DFT results

* β-phase PbF₂(111), reaction Pb* + 2 F* + H(Me2amd)(g) → Pb vacancy + PbF(Me2amd)(g) + HF(g) (Me2amd = N,N'-dimethylacetamidinate) at a top Pb atom (originally bonded to 7 F), lateral cell area of 1.35 nm²: RPBE//r2SCAN+rVV10 (remark: r2SCAN+rVV10 missed its lab check on which materials etch; may include a rearrangement of the surface; the vacancy's form may be peculiar to r2SCAN+rVV10) energy change of the overall reaction per etched atom 3.23 eV
* clean Mo(110), band of the rock of CH3 bonded to three Mo (the lower in wavenumber of 2 such; one mode per cell) at the reacting site after the step Pt(MeCp)Me3 → Pt(MeCp)Me2* + Me*, lateral cell size 1.1 nm²: r2SCAN+rVV10 (remark: not checked against measurements; other bonds also changed, which the equation doesn't show; the product may have lower forms) infrared intensity per cell for polarization perpendicular to the surface 0.2 km/mol
* gaseous HfBrCl3: ωB97X-D3(BJ) dipole moment μ 0.10 D
* TaN [P-6m2], free-standing 1.3 nm thick (0001) film, 9 atomic layers, both faces Ta-terminated, with 6.7 H atoms/nm² adsorbed in an ordered layer on the top face: DFT (r2SCAN) (remark: a slightly lower magnetic state may exist) density of states at the Fermi energy per conductor atom 0.208 states/(eV atom)
* free-standing α-Ga₂O₃ in the corundum structure (R3̄c, (101̄0) slab, thickness = 10 cation layers), indexed with a = 5.0 Å, b = 5.0 Å, c = 13.4 Å, coverage of 3 HF per 67 Å² on each surface: r2SCAN+rVV10 (remark: not checked against measurements) average bond length of 3-fold coordinated surface O 1.91 angstrom, mean Bader charge qB of μ_3-O at the surface -1.27 e, average metal–OH bond length of surface μ_2-OH 1.95 angstrom, avg. OH Bader charge (at the surface, bound to 2 cations) -0.61 e, average metal–OH bond length of surface μ_3-OH 2.07 angstrom, avg. OH Bader charge (at the surface, bound to 3 cations) -0.62 e
* the reaction Ta(CH3)3Cl2* → Ta(CH3)3Cl* + Cl* on Si-terminated TaSi2(10-12) precovered with 6.5 CH3 per nm², 1.53 nm² cell: harmonic transition-state theory on RPBE//rev-vdW-DF2 (remark: the saddle has no imaginary mode on a rigid slab; the surface itself rearranges; the layer rearranges into a higher form than its reference, and a lower one may exist; may be too fast, as any rise to the separated fragments isn't counted) log10 of the reactive uptake coefficient at 300 °C, excluding site blocking by the layer -49.6
* glassy InGaZnO₄, Zn atom (bonded to 3 O; to 4 O without the defect; 1.72 Å from the defect) at an O vacancy holding one H (charge -1; as H on metal; the missing O was bonded to 1 In, 1 Ga and 1 Zn; nearest metals Zn at 1.7 Å, In at 1.9 Å, Ga at 2.3 Å, Ga at 2.6 Å and Ga at 3.1 Å): DFT (r2SCAN) (remark: such values missed their lab check; a learned potential made the glass; it may ionize in a larger cell; metals trap two of the electrons, and in HSE06 such forms are almost never as stable as charge +1) ⁶⁷Zn quadrupolar coupling constant C_Q 10.5 MHz, quadrupolar asymmetry parameter ηQ 0.57
* zinc-blende GaAs [F4̄3m], Mn at an interstitial site, net charge: +2, number of unpaired electrons: 5: DFT (r2SCAN) Mn self-force constant (same in all directions) 6.3 eV/Å²
* dissociation of adsorbed SiCl₂I into SiCl₂* and I* on Si-terminated Mo₅Si₃(110): harmonic transition-state theory on optB88-vdW//rev-vdW-DF2 (remark: the same calculation in rev-vdW-DF2 missed its lab check on barriers; the saddle is mainly another motion than the bond's breaking) log10 of the forward rate coefficient in s⁻¹ at 200 °C 11.4, log10 of the forward rate coefficient in s⁻¹ at 300 °C 11.6, log10 of the forward rate coefficient in s⁻¹ at 400 °C 11.8, 300 °C reverse rate constant per site at unit coverages, log10(k/s⁻¹) 0.9
* C/1H-MoS₂ (one C atom, free-standing monolayer, one top-side V_S): transition-state theory on rev-vdW-DF2 on r2SCAN+rVV10 geometries (remark: not checked against measurements; bonds of the sheet break open; new bonds form within the sheet; a lower site may be missing; only between two bound sites, not for getting free; rough, by a factor of ten or more; no tunnelling) lg k (s⁻¹) for through-sheet crossing from the site reached on landing from above, 25 °C -59.9, lg k (s⁻¹) for through-sheet crossing from the site reached on landing from above, 400 °C -19.2
* p(2×2)-O on Ir(111) at a quarter monolayer in fcc hollows, band of the bend of CH bonded to two C, Ir and Pt (mixed with the rock of CH2 bonded to C and Ir; the 4th highest in wavenumber of 4 such; 2 modes per cell) at the reacting site after the step Pt(MeCp)Me3 → C9H15Pt* + H* (Pt(MeCp)Me3 dissociates at a C-H bond of the ring's methyl), lateral cell size 1.0 nm²: rev-vdW-DF2 (remark: such values missed their lab check in r2SCAN+rVV10; the product may have lower forms) intensity-weighted mean harmonic frequency 762 1/cm
* low-cristobalite SiO₂(101) (single-silanol coverage: 4.9 nm⁻²), band of the bend of OH bonded to Si (mixed with the Si-O stretch of OH bonded to Si; motion of the slab's own bonds; the lower in wavenumber of 2 such; 3 modes per cell) at the reacting site after the step B-O-H* + HfCl4 → B-O-HfCl3* + HCl (earlier: BCl3 binds at O-H and loses Cl as HCl, then H2O replaces the grafted group's Cl with OH, releasing HCl (twice)), lateral cell size 1.6 nm²: r2SCAN+rVV10 (remark: such values missed their lab check in r2SCAN+rVV10; the product may have lower forms) lowest harmonic frequency in the band 860 1/cm, upper end of the band's harmonic frequency range 895 1/cm, harmonic vibrational frequency for an electric field normal to the surface 892 1/cm, harmonic frequency ω as probed by a surface-parallel IR field 876 1/cm
* heterobilayer of SnSSe over SnS₂, stacked AbC AcB, with atomic planes Se, Sn, S from the bottom up in the upper layer, site letters run upward, cations lowercase and anions uppercase, layers constrained to equal in-plane lattice constants: r2SCAN+rVV10 (remark: not checked against measurements) interlayer gap Δz between the interfacial atomic planes 3.116 angstrom, electrostatic potential jump from the vacuum below to the vacuum above -244.4 mV, interlayer C-mode frequency (rigid-layer approximation) 17.8 1/cm, LB mode frequency (rigid-layer approximation) 29.7 1/cm, interlayer electron transfer (bottom to top) -1.94 ×10¹² cm⁻²
* dissociation of adsorbed Al(CH₃)₃ into adsorbed Al(CH₃)₂ and CH₃ on Al-terminated RuAl(100) with 13.0 preadsorbed F atoms per nm², simulation cell of 1.07 nm² in the surface plane: rev-vdW-DF2 (remark: this method missed its lab check on clean surfaces' barriers; the surface itself rearranges; the layer rearranges into a higher form than its reference, and a lower one may exist; an earlier saddle may be higher) forward activation barrier from the adsorbed reactant 0.22 eV, transition-state energy relative to the separately adsorbed products 1.11 eV
* Al2O3 on Si(001), O atom (bonded to 1 Si at 1.58 Å and 1 Al at 1.77 Å with an angle of 148°; 3.0 Å from the defect's centre; 0.2 Å into the amorphous Al2O3 from the interface) at a Si dangling bond (backed by two Si and one O) with P in place of the Si (charge -2; 0.5 Å into the Si from the interface) in a stack: PBEsol ΔSCF on HSE06 geometries (remark: atoms' shifts narrowly missed their lab check; one small model of the interface; includes a wider rearrangement of the stack; the defect has rebonded away from its first site) EB − ⟨EB⟩ for O 1s (average taken inside the amorphous Al₂O₃ without the defect) -2.27 eV, O 1s core-level shift in the initial-state approximation, relative to the average for atoms inside the amorphous Al₂O₃ in the absence of the defect -1.47 eV, final-state contribution to the O 1s core-level shift relative to the mean line inside defect-free amorphous Al₂O₃ -0.80 eV
* Ge atom inserted into amorphous La₂O₃, charge state +2, EF at midgap, averaged over the lowest-energy site of each cell: HSE06 on r2SCAN geometries (remark: not checked against measurements; a learned potential made the glass; the glass settled further in some cells; this method may prefer other sites) solution energy relative to a free germanium atom -4.89 eV
* hydrogenated amorphous silicon carbide (SiC:H) with 42% H (modelled as Si40C44H60), reaction Si-Si + HBr → Si-Br + H-Si of one molecule with one Si-Si bond, at one 2.39 Å bond picked as typical, with the attacked Si bonded to 1 H, 2 C and 1 Si, and the leaving Si to 2 C and 2 Si at angles of 95°, 115° and 130° to the bond, before the molecule comes: r2SCAN+rVV10 (remark: the glass is a bond-switching model) net charge on the attacked Si by Bader partitioning 2.00 e, leaving Si Bader charge 1.65 e
* orthorhombic NiSi [Pnma], added P atom, kick-out configuration on an Si site: DFT (r2SCAN) (remark: another form has nearly the same energy) defect relaxation volume (192-site supercell) 18.3 Å3, shortest defect–Ni distance 2.19 angstrom, Q_Bader(P), defect atom -0.76 e
* cubic GaP, Ga-on-P antisite, charge +1, spin 3/2, about Td symmetry, nucleus: Ga with 4 Ga at 2.54 to 2.56 Å, part of the defect and with the most spin: DD-PBE0 on HSE06 geometries (remark: the ground state is unsure; the isotropic part lacks core polarization) Fermi contact term for ⁶⁹Ga -98.2 MHz, axial hyperfine coupling constant b of ⁶⁹Ga (with A∥ = a + 2b) 0.00 MHz
* rutile GeO2 [P42/mnm], Tc on Ge's site, charge 0, spin 3/2, about D2h symmetry, nucleus: O with 3 Ge at 1.88 to 1.91 Å, 3.93 Å from the atom with the most spin, mean of 8 alike: DD-PBE0 on HSE06 geometries ¹⁷O isotropic hyperfine coupling constant -0.66 MHz, ¹⁷O anisotropic hfi parameter (A∥ − a)/2 -0.26 MHz, ¹⁷O quadrupole coupling constant 7.98 MHz, net unpaired spin inside the atomic Voronoi polyhedron 0.002 electrons
* (1̄11)-oriented monoclinic HfO₂ with a bare surface, band of the C-H stretch of CH3 bonded to Si (one mode per cell) at the reacting site after the step SiMe3Cl → SiMe3* + Cl*, lateral cell size 1.3 nm²: rev-vdW-DF2 (remark: such values missed their lab check in r2SCAN+rVV10; the product may have lower forms) harmonic wavenumber 2976 1/cm
* YAG (Y3Al5O12) [Ia-3d], Ir on Al's site, on the 16a site with 6 O neighbours at a mean 1.92 Å: hybrid DFT (HSE06) (remark: spin-orbit coupling matters here, and is left out; less sure for a partly filled d or f shell; the host's gap may be too narrow) double donor level (+1/+2) above Ev 1.39 eV, double donor level (+1/+2) below Ec 4.89 eV, donor level (0/+1) above Ev 2.60 eV, donor level (0/+1) below Ec 3.68 eV
* clean Cu(100), C atom (bonded to 3 H and C) of intact adsorbed EtSH, θ = 0.99 nm⁻²: RPBE ΔSCF on r2SCAN+rVV10 geometries (remark: not checked against measurements; the hole is probably overscreened in this small cell) core-level C 1s binding-energy shift (relative to C bonded to 3 H and C in gaseous EtSH, after adding the adsorbate-free surface's work function) -0.89 eV
* AlN(10-10), with one OH on each top Al and one H on each top N, band of the antisymmetric Al-N stretch of NH bonded to three Al (one mode per cell) at the reacting site before the step O-H* + HfCl4 → O-HfCl3* + HCl, 0.9 nm² cell: DFT (PBEsol) (remark: not checked against measurements; less sure, as it couples to atoms that were held) infrared intensity per cell for polarization perpendicular to the surface 1.2 km/mol
* N vacancy near the interface of SiO2 on Si3N4 (model 2), 3-coordinated site (all Si) in amorphous Si₃N₄, 4.9 Å away from interface 2: DFT (r2SCAN) (remark: one site in one model; the carrier is trapped on other atoms nearby; its rebonding leaves an atom further out short of a bond; not converged with the cell's size; the same calculation in HSE06 missed its lab check) disproportionation energy U_eff for 2 D^q → D^(q+1) + D^(q−1), q = +1 1.45 eV
* Si–C bond cleavage by aqueous F⁻ in the low-k organosilicate cluster model Si(OH)₃-CH₃, explicit solvation by 6 further H2O, 1 mol dm⁻³ etchant, by an associative mechanism: ωB97M-V/SMD//B3LYP-D4 (remark: this method missed its lab check) Gibbs energy change ΔG for forming the prereaction complex from the separated reactants at 25 °C 9.4 kJ mol⁻¹, ΔG‡(TS1) vs. separated reactants (Si–F formation, 25 °C) 45.9 kJ mol⁻¹, ΔG of the adduct intermediate with respect to the separate reactants at 25 °C 40.5 kJ mol⁻¹, G_rel(TS2) at 25 °C (Si–C bond rupture and H transfer, separated reactants = 0) 153.3 kJ mol⁻¹, ΔGPC relative to isolated reactants (T = 25 °C) -77.2 kJ mol⁻¹
* c-Si, O at an interstitial site next to a substitutional Zn dopant, total magnetization (μB): 0 for q = 0, 1 for q = -1, metastable minimum for q = 0: DFT (r2SCAN) (remark: such values missed their lab check) Franck–Condon energy EFC in final charge state 0, from the ground-state geometry of initial charge state -1 0.22 eV, Huang–Rhys factor on the q = 0 potential energy surface, starting from the q = -1 structure 17, 1D effective phonon energy ħΩ, charge 0, 0/-1 CCD 13 meV, Franck–Condon energy EFC in final charge state -1, from the ground-state geometry of initial charge state 0 0.28 eV, Huang–Rhys factor on the q = -1 potential energy surface, starting from the q = 0 structure 18, 1D effective phonon energy ħΩ, charge -1, 0/-1 CCD 16 meV
* fluorinated (11̄02) surface of α-Al₂O₃, with terminal and bridging F at 8.2 and 8.2 nm⁻² respectively, etch step *AlF + *O + HF(g) + HF(g) → *AlF-F + *O-H + HF(g), where F is shared with Al (HF splitting its H-F bond over AlF and O, with a second HF as the proton's relay), at a site with one Al that starts bonded to O at 1.83, O at 1.85, O at 1.88, O at 1.94, O at 2.00 and F at 1.93 Å, 1.22 nm² cell: rev-vdW-DF2//r2SCAN+rVV10 (remark: not checked against measurements; other bonds change too; the product isn't quite the equation's; the surface is metastable, as it has a lower form) reaction energy ΔEr (free reactants → free products) -0.98 eV, E(adsorbed products) − E(separated reactants) -1.90 eV, desorption energy of the gas-phase product 0.92 eV
* alpha-TeO2 [P41212], interstitial Ag: r2SCAN with HSE06 band edges (remark: a lower state may be missing) zero-phonon line energy E_ZPL for capture of an electron by the defect with charge +2 3.37 eV, lattice relaxation energy for electron capture by the +2 charge state 1.09 eV, avg. phonon energy (e⁻ capture at q = +2) 45 meV, classical barrier for nonradiative electron capture in the +2 charge state 1.20 eV, emission linewidth at 300 K for electron capture by the +2 charge state 0.62 eV
* Ag at the Mo(110)/TaN(0001) coincidence interface with Ta-terminated WC-type TaN, solute coverage 1 atom per 1.05 nm², 15:14 coincidence cell, 0.4° rotation, TaN strained 1.4% and -0.7%: DFT (r2SCAN) (remark: not checked against measurements; an idealized interface, with no sites tried inside the TaN) segregation energy at the most stable site, relative to a substitutional site in bulk Mo (negative = favorable segregation) -0.54 eV
* cubic SrTiO3 (Pm-3m) with W on 12.5% of the Ti sites (2.1×10²¹ cm⁻³), periodic array of neutral dopants, at the undoped r2SCAN lattice, no spin-orbit coupling: HSE06 on r2SCAN geometries (remark: this method missed its lab check) calculated doped-minus-undoped band gap difference using the host-like band edges -0.136 eV
* indium zinc oxide (amorphous, 5 In per 1 Zn), random atom, free of defects: LAK ΔSCF on r2SCAN geometries (remark: not checked against measurements; a learned potential made the glass) O 1s ⟨ΔEb⟩ over 56 sites (zero at the mean O binding energy of the film without defects) -0.02 eV, lowest O 1s core-level shift among 56 sites, relative to the mean O 1s binding energy of the defect-free film -0.77 eV, Eb(O 1s, highest of 56 sites) − Eb(O 1s, defect-free film mean) 0.58 eV, 1σ of the O 1s CLS (N = 56 sites) 0.31 eV, O 1s XPS binding energy shift from the oxygen average of the defect-free film, mean of the 3 sites coordinated to 2 In and 2 Zn -0.10 eV, O 1s XPS binding-energy shift from the element's average in the defect-free film (mean over the 17 sites 3-fold coordinated by In) -0.17 eV